AgAsH2InPSr2 in No. 53 by r²SCAN → atomic volume 20 A^3/atom
BNH in Cm by r²SCAN+D4 → ΔHf -0.8 eV/atom